Computed values

Formula	Space group	Functional	E_surf [J/m^2]
MgHg2Cd2Se5(100)	I-4m2	r2SCAN+rVV10	0.43
Hf2PSe2(0001)	R-3m	r²SCAN	0.04
wolframite-type iron(III) niobate(11-1)	-	r²SCAN	0.94
SrZr2O5(001)	Pnma	r²SCAN	0.96